Ti4GeSi3 in P21/m
functional: r²SCAN
density ρ: 4.81 g/cm³
energy relative to the most stable decomposition products: 14 meV/atom
cohesive energy: 5.33 eV per atom
Fermi-level density of states: 0.23 per eV per atom

Cd11Pt(CN2)12 in C2/m, no spin
functional: B3LYP
density ρ: 4.81 g/cm³

Mo3NbB4 in No. 38
functional: r²SCAN
density ρ: 8.34 g/cm³
energy relative to the most stable decomposition products: 7 meV/atom
cohesive energy: 6.61 eV per atom
Fermi-level density of states: 0.38 per eV per atom

CaYIn in P63/mmc
functional: r²SCAN
density ρ: 4.63 g/cm³
cohesive energy: 3.38 eV per atom
Fermi-level density of states: 0.149 per eV per atom

α-trititanium pentoxide
functional: r²SCAN
density ρ: 4.02 g/cm³
energy relative to the most stable decomposition products: 4 meV/atom
cohesive energy: 6.75 eV per atom
Fermi-level density of states: 0.33 per eV per atom
measured: Ti3O5 (monoclinic, C2/m): density = 4.24 g/cm³ (theoretical density), cohesive energy = 6.5978 eV per atom (0 K)

AgMg2AlTe4 in I-42m
functional: r²SCAN+rVV10
density ρ: 4.53 g/cm³
energy relative to the most stable decomposition products: 6 meV/atom
cohesive energy: 3.28 eV per atom

TiNaSi2O6 in No. 15
functional: r²SCAN
density ρ: 3.38 g/cm³
energy relative to the most stable decomposition products: -15 meV/atom
cohesive energy: 6.17 eV per atom

N2O (laughing gas) in No. 62
functional: rev-vdW-DF2
density ρ: 1.52 g/cm³
energy relative to the most stable decomposition products: 190 meV/atom
measured: N2O (solid, Pa-3): density = 1.605 g/cm³ (78 K)

AuY2Ge in No. 38
functional: GGA-PBEsol
density ρ: 8.08 g/cm³
energy relative to the most stable decomposition products: 6 meV/atom
Fermi-level density of states: 0.41 per eV per atom

Bi3Yb4 in No. 220
functional: r²SCAN+rVV10
density ρ: 10.45 g/cm³
energy relative to the most stable decomposition products: -126 meV/atom
cohesive energy: 3.44 eV per atom
Fermi-level density of states: 2.06 per eV per atom

AlY2H2 in No. 63
functional: r²SCAN
density ρ: 3.89 g/cm³
energy relative to the most stable decomposition products: 133 meV/atom
cohesive energy: 3.84 eV per atom
Fermi-level density of states: 0.27 per eV per atom

Mo2SeS3 in P3m1
functional: r²SCAN+D4
density ρ: 5.41 g/cm³
energy relative to the most stable decomposition products: 7 meV/atom

MnYSi in No. 62
functional: r²SCAN
density ρ: 4.96 g/cm³
energy relative to the most stable decomposition products: 16 meV/atom
cohesive energy: 4.66 eV per atom
Fermi-level density of states: 0.79 per eV per atom

Ruddlesden–Popper Ti2Sr3O7 in No. 139, non-spin-polarized
functional: r²SCAN
density ρ: 5.04 g/cm³
cohesive energy: 6.28 eV per atom

karrooite (MgTi2O5) in Cmcm
functional: r²SCAN+rVV10
density ρ: 3.68 g/cm³
energy relative to the most stable decomposition products: 8 meV/atom
cohesive energy: 6.55 eV per atom
measured: density = 3.66 g/cm³

Mo (molybdenum)
functional: DFT-LDA
density ρ: 10.58 g/cm³
energy relative to the most stable decomposition products: 0 meV/atom
Fermi-level density of states: 0.60 per eV per atom
measured: density = 10.2 g/cm³ (cubic)

Co2USi2 in No. 139
functional: r²SCAN
density ρ: 9.26 g/cm³
energy relative to the most stable decomposition products: -112 meV/atom
cohesive energy: 5.47 eV per atom
Fermi-level density of states: 0.55 per eV per atom

AlGa2Ti4Ge5 in No. 119
functional: GGA-PBEsol
density ρ: 6.40 g/cm³
energy relative to the most stable decomposition products: 26 meV/atom
Fermi-level density of states: 0.50 per eV per atom

Nb4N5 in I4/m
functional: r²SCAN
density ρ: 7.24 g/cm³
energy relative to the most stable decomposition products: 25 meV/atom
cohesive energy: 6.74 eV per atom
Fermi-level density of states: 0.20 per eV per atom

Nd5As2O10Cl in C2/m
functional: r²SCAN+rVV10
density ρ: 6.23 g/cm³
energy relative to the most stable decomposition products: -20 meV/atom

Pt2AgSe4 in No. 227
functional: r²SCAN+rVV10
density ρ: 8.80 g/cm³
energy relative to the most stable decomposition products: 71 meV/atom
cohesive energy: 4.05 eV per atom
Fermi-level density of states: 0.63 per eV per atom

MoV3O6 in No. 206
functional: r²SCAN+U
density ρ: 5.26 g/cm³
energy relative to the most stable decomposition products: -1 meV/atom

defect chalcopyrite mercury gallium selenide in No. 82
functional: r²SCAN+rVV10
density ρ: 6.08 g/cm³
energy relative to the most stable decomposition products: -28 meV/atom
cohesive energy: 3.10 eV per atom
measured: density = 6.18 g/cm³ (defect chalcopyrite)

Hf2Sb2H in C2/m
functional: r²SCAN
density ρ: 10.57 g/cm³
energy relative to the most stable decomposition products: 2 meV/atom
cohesive energy: 4.64 eV per atom
Fermi-level density of states: 0.32 per eV per atom

Lu31ScO64 in No. 8
functional: r²SCAN
density ρ: 9.32 g/cm³
energy relative to the most stable decomposition products: 28 meV/atom
cohesive energy: 6.53 eV per atom

CdAuTb in No. 189
functional: r²SCAN
density ρ: 11.47 g/cm³
energy relative to the most stable decomposition products: -41 meV/atom
Fermi-level density of states: 0.65 per eV per atom

Mg3BN3 in P63/mmc
functional: GGA-PBEsol
density ρ: 2.40 g/cm³
energy relative to the most stable decomposition products: 59 meV/atom
measured: density = 2.39 g/cm³ (hexagonal, Mg3BN3(I), low-pressure phase)

Y6MgSi2S14 in P3
functional: r²SCAN
density ρ: 3.68 g/cm³
energy relative to the most stable decomposition products: -4 meV/atom
cohesive energy: 5.28 eV per atom
measured: Y6MgSi2S14 (hexagonal, P63): density = 3.745 g/cm³ (single crystal, calculated from X-ray cell)

Sc2Mg2Pd in I4/mmm
functional: r²SCAN
density ρ: 3.85 g/cm³
energy relative to the most stable decomposition products: 23 meV/atom
cohesive energy: 3.50 eV per atom
Fermi-level density of states: 0.46 per eV per atom

Hg2CdO6S in No. 2
functional: r²SCAN+rVV10
density ρ: 7.40 g/cm³
energy relative to the most stable decomposition products: -22 meV/atom
cohesive energy: 3.45 eV per atom

WAl12Sr7O24Se2 in No. 8
functional: r²SCAN
density ρ: 3.45 g/cm³
energy relative to the most stable decomposition products: 126 meV/atom
cohesive energy: 6.03 eV per atom

Cu15Te8 in No. 156
functional: GGA-PBEsol
density ρ: 7.83 g/cm³
energy relative to the most stable decomposition products: 14 meV/atom
Fermi-level density of states: 0.22 per eV per atom